We ran DFT (LDA) on the (100) surface of TlGaTe2 [I4/mcm] (4.2 Å film) and found that its theoretical band gap is 0.8 eV. As measured, bulk TlGaTe2 (I4/mcm) has a band gap of 1.2 eV (indirect).
We ran DFT-r2SCAN on orthorhombic Li2SiO3 [Cmc21, #36] and found that its theoretical band gap is 6.1 eV.